{"compound": "β-trisilicon tetranitride", "system": "carbon–vacancy defect pair (C(N)–V(N)), charge -1, spin 1/2, on the N site with 3 Si at a mean 1.73 Å and the N site with 3 Si at a mean 1.74 Å, about Cs symmetry, nucleus: N with 3 Si at 1.72 to 1.78 Å, 4.55 Å from the atom with the most spin", "method": "HSE06", "nitrogen-14 hyperfine interaction tensor eigenvalue closest to zero [MHz]": 15.3, "principal component of A(¹⁴N) with the second-largest magnitude [MHz]": 15.4, "largest-magnitude principal component of the nitrogen-14 hyperfine interaction [MHz]": 22.9, "core-polarization contribution to the ¹⁴N isotropic hyperfine coupling constant [MHz]": -2.17}
{"compound": "AlN (aluminium nitride)", "system": "oxygen–vacancy defect pair (O(N)–V(N)), charge +1, spin 1/2, about Cs symmetry, nucleus: N with 4 Al at 1.87 to 1.90 Å, 3.68 Å from the atom with the most spin, mean of 2 alike", "method": "HSE06", "nitrogen-14 hyperfine interaction tensor eigenvalue closest to zero [MHz]": 7.08, "principal component of A(¹⁴N) with the second-largest magnitude [MHz]": 7.16, "largest-magnitude principal component of the nitrogen-14 hyperfine interaction [MHz]": 10.7, "core-polarization contribution to the ¹⁴N isotropic hyperfine coupling constant [MHz]": -0.96}